Compound, Case, Theory, Remark, Result
"methyl-terminated amorphous SiO₂ with residual OH (2.8 Si-CH₃ and 1.4 OH per nm²), a model of SiOCH", "reaction O-H* + AlH3(NMe3) → O-AlH2(NMe3)* + H2 (AlH3(NMe3) = trihydrido(trimethylamine)aluminium), 1.45 nm² cell", optB88-vdW//r2SCAN+rVV10, r2SCAN+rVV10 missed its lab check on barriers; one patch of a glass that a learned potential made; the slab may have a lower form, activation barrier (from the adsorbed state) 0.56 eV; transition-state energy (relative to the separated reactants) -0.39 eV
otherwise H-covered Si(110), "reaction I* + H* → HI(g) (recombinative desorption) at two top atoms that surface each other across a trough (Si-I and Ge-H), 1.25 nm² cell", HSE06-D3(BJ)//r2SCAN+rVV10, r2SCAN+rVV10 missed its lab check on barriers; no saddle was found, activation barrier 3.06 eV
otherwise H-covered Si(001)-(2×1) with SB steps (rebonded), "reaction SiH2Cl* + H* → SiH2* + HCl(g) (elimination from an adsorbed fragment; the group's Cl leaves with the other site's H, and its Si atom bonds to that site) at two neighbouring rebonded atoms at a step's foot (Si-SiH2Cl and Si-H), 4.73 nm² cell", RPBE//r2SCAN+rVV10, not checked against measurements, activation barrier 2.97 eV; reverse barrier (from the adsorbed products) 1.21 eV